VMn2Fe (space group F-43m) | DFT (r2SCAN) | shear modulus: 36.5 GPa | Young's modulus: 94.9 GPa | Poisson ratio: 0.30 | density: 6.55 g/cm³ | hydrostatic bulk modulus: 78.8 GPa | universal anisotropy index: 6.8
La4Zn3Ga (space group R-3m) | DFT (r2SCAN) | shear modulus: 26.1 GPa | Young's modulus: 66.6 GPa | Poisson ratio: 0.28 | density: 6.42 g/cm³ | hydrostatic bulk modulus: 49.9 GPa | universal anisotropy index: 0.72
Nb3TeI4Cl3 (space group P3m1) | r²SCAN+rVV10 | shear modulus: 14.6 GPa | Young's modulus: 36.6 GPa | Poisson ratio: 0.25 | density: 5.25 g/cm³ | hydrostatic bulk modulus: 20.6 GPa | universal anisotropy index: 4.9
Pd8Al2Si (space group C2/m) | DFT (r2SCAN) | shear modulus: 42.7 GPa | Young's modulus: 118 GPa | Poisson ratio: 0.38 | density: 9.53 g/cm³ | hydrostatic bulk modulus: 160 GPa | universal anisotropy index: 1.5
anti-Ruddlesden-Popper Ca4Sb2O (space group I4/mmm, tetragonal) | r²SCAN+rVV10 | shear modulus: 38.0 GPa | Young's modulus: 92.7 GPa | Poisson ratio: 0.22 | density: 3.95 g/cm³ | hydrostatic bulk modulus: 55.2 GPa | universal anisotropy index: 0.14
germanium monosulfide (space group P4/m, tetragonal) | r²SCAN+rVV10 | shear modulus: 8.8 GPa | Young's modulus: 22.7 GPa | Poisson ratio: 0.28 | density: 3.47 g/cm³ | hydrostatic bulk modulus: 13.5 GPa | universal anisotropy index: 3.5; vs expt.: GeS (alpha-SnS type, Pnma): bulk modulus = 40.7 GPa; GeS (amorphous): density = 3.31 g/cm³ (freshly precipitated powder)
Y3Ga4Si2 (space group C2/m) | DFT (r2SCAN) | shear modulus: 65.3 GPa | Young's modulus: 158 GPa | Poisson ratio: 0.21 | density: 5.56 g/cm³ | hydrostatic bulk modulus: 86.8 GPa | universal anisotropy index: 0.19
YSc3Hf (space group P-1, triclinic) | DFT (r2SCAN) | shear modulus: 34.8 GPa | Young's modulus: 87.4 GPa | Poisson ratio: 0.25 | density: 5.20 g/cm³ | hydrostatic bulk modulus: 59.2 GPa | universal anisotropy index: 0.07
NiPd6Zn (space group P4/mmm, tetragonal) | DFT (r2SCAN) | shear modulus: 49.3 GPa | Young's modulus: 135 GPa | Poisson ratio: 0.37 | density: 11.1 g/cm³ | hydrostatic bulk modulus: 176 GPa | universal anisotropy index: 1.5
C12H16Cu3N16O2 (space group C2/m) | r²SCAN+rVV10 | shear modulus: 13.2 GPa | Young's modulus: 35.1 GPa | Poisson ratio: 0.34 | density: 2.18 g/cm³ | hydrostatic bulk modulus: 29.8 GPa | universal anisotropy index: 4.7
LuB2C2 (space group P4/mbm, tetragonal) | DFT (r2SCAN) | shear modulus: 129 GPa | Young's modulus: 316 GPa | Poisson ratio: 0.23 | density: 7.57 g/cm³ | hydrostatic bulk modulus: 168 GPa | universal anisotropy index: 1.2
HfTaPt4 (space group C2/m, monoclinic) | DFT (r2SCAN) | shear modulus: 83.0 GPa | Young's modulus: 223 GPa | Poisson ratio: 0.34 | density: 18.9 g/cm³ | hydrostatic bulk modulus: 235 GPa | universal anisotropy index: 1.2
BiMnIn2S6 (space group P21/m, monoclinic) | r²SCAN+rVV10 | shear modulus: 18.1 GPa | Young's modulus: 46.5 GPa | Poisson ratio: 0.29 | density: 4.69 g/cm³ | hydrostatic bulk modulus: 35.6 GPa | universal anisotropy index: 0.99
Sc5Te6 (space group C2/m, monoclinic) | r²SCAN+rVV10 | shear modulus: 36.8 GPa | Young's modulus: 90.7 GPa | Poisson ratio: 0.23 | density: 5.57 g/cm³ | hydrostatic bulk modulus: 56.3 GPa | universal anisotropy index: 0.84
NiPdGaF6 (space group C2/c, monoclinic) | r²SCAN+U | shear modulus: 17.1 GPa | Young's modulus: 46.5 GPa | Poisson ratio: 0.36 | density: 4.83 g/cm³ | hydrostatic bulk modulus: 48.3 GPa | universal anisotropy index: 1.4
Sr2Pd6AlAs (space group R-3m) | DFT (r2SCAN) | shear modulus: 20.3 GPa | Young's modulus: 56.5 GPa | Poisson ratio: 0.39 | density: 7.20 g/cm³ | hydrostatic bulk modulus: 88.4 GPa | universal anisotropy index: 1.8